Computed values

La6CoRh2Pd (space group R3, no. 146) by DFT (r2SCAN) => bulk modulus 42 GPa